formula  system  theory  remark  result
gas-phase dissociative electron attachment e⁻ + GePhCl3 → GePhCl2⁻ + Cl  -  B2GP-PLYP-D3(BJ)//ωB97X-D3(BJ)  not checked against measurements  0 K thermochemical threshold energy 0.95 eV
an isolated pair of neutral Sn and Tl atoms  lowest electronic state found, head-on collision, by centre-of-mass energy  scalar-relativistic Hartree-Fock  not checked against measurements  closest-approach distance at 300 eV 1.038 Å; closest-approach distance at 1000 eV 0.775 Å; closest-approach distance at 3000 eV 0.569 Å